At the HSE06 level, Ta4Co3Ru5Al4 [P-43m, cubic] (remark: doubtful: it includes the strain energy of another functional's geometry) shows an E_mix (ref. TaCo2Al and TaRu2Al, both Fm-3m) of 56.14 meV per atom.